First-principles data

formula, space group, case, theory, result
beta-gallium oxide hydroxide, -, -, "the study of doping limits (r2SCAN, against HSE06's band edges)", n-type doping limit below the conduction band minimum 1.32 eV
alpha-sodium aluminum dioxide, -, -, GW (G0W0 from r2SCAN), calculated energy gap 8.52 eV
Y2MgNSe2F, "P21/m, #11", -, r2SCAN+rVV10, B_0 68 GPa
Ta2Co3Rh3, "Im-3m, #229", interstitial hydrogen, r2SCAN, H binding energy (one added atom) 0.38 eV; ΔV on adding one H atom 0.5 Å^3; change in total magnetic moment of the cell on adding one H atom -1.28 Bohr magnetons; loss of net moment upon insertion of a single hydrogen atom 1.28 Bohr magnetons
Y2Si3, "Immm, #71", (010) facet, r2SCAN+rVV10, work function 4.91 eV
Hf4P3N2, "P63/mmc, #194", -, r2SCAN, mean atomic volume 16.2 Å^3/atom
Mo4N5, "C2/m, #12", -, r2SCAN, crystallographic density D_x 8.23 g/cm^3; cohesion energy 5.69 eV/atom; total DOS at the Fermi energy 0.20 per eV per atom
ZnGe2I6, "P-3m1, #164", start: r²SCAN, GW (G0W0 from r2SCAN), calculated energy gap 2.67 eV